DFT results

InAl2PAs2 (No. 8), (0 1 0) slab, film thickness 4.1 Å by HSE06@PBE -> electron affinity 3.4 eV
InAl2P3 (No. 156), (11-20) slab, film thickness 6.0 Å by PET-OMAD-S+D3(BJ) (machine-learned potential) -> γ_surf 1.2 J/m²
Nb2S3Se (No. 187) by optB88-vdW (remark: doubtful) -> density of states within about 0.4 eV of the Fermi energy 0.706 states/eV per atom
Mn2HgS3 (Imm2), (100) surface, 6.1 Å film by DFT-PBE -> γ_surf 0.4 J/m²
tetragonal rutile vanadium dioxide, (1 0 0) slab, film thickness 11.5 Å by DFT-PBE -> magnetic moment per atom 0.3 Bohr magnetons per atom
2H-CuScO2 (P63/mmc), (11-20) surface, 8.0 Å film by DFT-PBEsol -> electron affinity 2.1 eV
BaSrHfTiO6 (No. 47) by AM05 -> electron effective mass m* 0.63 m_0
TaMoN2 (No. 164), sulfur substitutional on nitrogen, 1 out of 18 by DFT-PBEsol -> a 2.891 Å, lattice parameter c 5.780 Å, average distance from the dopant site to its 6 nearest neighbors 2.331 Å, relative variation of the volume per atom 2.427 %
Sc3B5N8 (No. 8) by DFT-PBEsol -> ΔHf -1.2 eV atom⁻¹
PtFe, (110) film, about 8 Å thick, with Co for the outermost Fe by DFT (LDA) -> density of states within about 0.2 eV of the Fermi energy 1.241 states/eV per atom, near-EF spin polarization -46.37 %, maximum spin magnetic moment on a single atom 2.838 Bohr magnetons
SnGeSe2 (No. 11), isolated sheet, 1-layer-thick film by HSE06@PBE -> theoretical smallest valence-to-conduction band gap at the same k-point 1.660 eV
Ta3Nb3C2N4 (Cm) by DFT-r2SCAN (remark: doubtful: it includes the strain energy of another functional's geometry) -> ΔHf -1.0 eV atom⁻¹
PdNiGe2 (No. 26), (0 1 0) slab, film thickness 17.8 Å by DFT-r2SCAN (remark: doubtful: it includes the strain energy of another functional's geometry) -> γ_surf 1.6 J/m²
WMo3N4 (No. 187), (11-20) slab, film thickness 7.1 Å by MACE-MPA-0 (machine-learned potential) -> γ_surf 2.1 J/m²
BiSbTe4 (No. 12) by PET-OMAD-S (machine-learned potential) -> ΔHf -0.1 eV atom⁻¹
PbZnTe2 (No. 186), isolated sheet, layer count 3 by DFT (LDA) (remark: doubtful) -> ionisation energy 4.8 eV